RPBE at r²SCAN's lattice run on diamond cubic silicon (space group Fd-3m, cubic), boron–carbon complex (B_Si–C_i), charge +1, C3v symmetry, local vibrational mode: the 2nd highest of 2 (remark: the structure may be metastable in r2SCAN) finished: harmonic vibrational frequency (64-site supercell, single k-point) = 607 cm-1
HSE06 run on germanium-I, fluorine–hydrogen complex (F_i–H_i), at the measured lattice, charge 0, C3v symmetry, local vibrational mode: the highest of 3, mainly a stretch of Ge-H (remark: the structure may be metastable in r2SCAN; rough, as the stretch pulls hard on its neighbours) finished: harmonic vibrational frequency (64-site supercell, single k-point) = 2106 cm-1
HSE06 at r²SCAN's lattice run on wurtzite zinc oxide, fluorine–nitrogen complex (F_O–N_O), charge 0, Cs symmetry, local vibrational mode: the 2nd highest of 4 (remark: its lab check passed, but had no case like this) finished: harmonic vibrational frequency (72-site supercell, single k-point) = 664 cm-1
PBEsol at r²SCAN's lattice run on 4H-SiC (space group P63mc), C on Si's site next to Si on C's site, 4H polytype, charge 0, Cs symmetry, local vibrational mode: the 2nd highest of 4, mostly of atoms other than the defect's C and Si, in a phonon gap (remark: its lab check passed, but had no case like this) finished: harmonic frequency ω = 723 cm-1
HSE06 at r²SCAN's lattice run on IGZO (space group P2/m, monoclinic), aluminum–silicon complex (Al_Ga–Si_Ga), Ga and Zn ordered in rows, charge +1, C1 but nearly Cs symmetry, local vibrational mode: the 3rd highest of 6 (remark: its lab check passed, but had no case like this) finished: harmonic frequency ω = 827 cm-1
HSE06 at r²SCAN's lattice run on wurtzite gallium nitride (space group P63mc, hexagonal), nitrogen antisite on the gallium site (N_Ga), charge +2, Cs symmetry, local vibrational mode: the 3rd highest of 7 finished: harmonic frequency ω = 918 cm-1
r2SCAN run on 2H-molybdenum disulfide, carbon–vacancy complex (C_S–V_S), 2H polytype, at the measured lattice, charge -2, C3v symmetry, local vibrational mode: the highest of 2, 2-fold degenerate finished: harmonic frequency ω = 704 cm-1, ω_harm (reduced displacement set for functional comparison) = 708 cm-1, ω_harm (¹²C → ¹³C at the defect's C) = 678 cm-1
ωB97X-D3(BJ) run on gaseous RuHCl2⁺, triplet, cation of: dichlorohydridoruthenium finished: harmonic wavenumber of normal mode 1 of 6 in order of increasing frequency = 109 cm-1, harmonic wavenumber of normal mode 2 of 6 in order of increasing frequency = 420 cm-1, harmonic wavenumber of normal mode 3 of 6 in order of increasing frequency = 494 cm-1, harmonic wavenumber of normal mode 4 of 6 in order of increasing frequency = 496 cm-1, harmonic wavenumber of normal mode 5 of 6 in order of increasing frequency = 641 cm-1, harmonic wavenumber of normal mode 6 of 6 in order of increasing frequency = 2273 cm-1
PBEsol run on clean Ru(0001), band of the wag of NH2 bonded to two Ru (one mode per cell) at the reacting site after the step NH3 → NH2* + H* (NH3 dissociates at a bond to H), slab model with a cell area of 1.0 nm² (remark: such values missed their lab check in r2SCAN+rVV10; the product may have lower forms) finished: harmonic frequency ω = 712 cm-1
r²SCAN+rVV10 run on α-cristobalite SiO2(101) surface with 4.9 single silanol groups per nm², band of the umbrella of CH3 bonded to C (mixed with the wag of CH2 bonded to C and N; 3 modes per cell) at the reacting site after the step O-H* + Hf(NEtMe)4 → O-Hf(NEtMe)3* + HNEtMe, slab model with a cell area of 1.6 nm² (remark: such values missed their lab check in r2SCAN+rVV10; the product may have lower forms) finished: intensity-weighted centroid of the harmonic frequencies = 1387 cm-1
PBEsol at r²SCAN's lattice run on β-silicon nitride (space group P63/m, hexagonal), carbon–hydrogen complex (C_Si–H_i), charge -1, Cs symmetry, local vibrational mode: the 3rd highest of 4 found about its light atoms, a bend or wag of H across its bond to C (remark: the defect has a further local mode, which wasn't calculated) finished: harmonic frequency ω = 1341 cm-1
RPBE at r²SCAN's lattice run on zinc-blende Si0.5Ge0.5, interstitial hydrogen (H_i), an ordered alloy, charge -1, C3v symmetry, local vibrational mode: the 2nd highest of 3, a bend or wag of H across its bond to Si, 2-fold degenerate finished: harmonic vibrational frequency (64-site supercell, single k-point) = 799 cm-1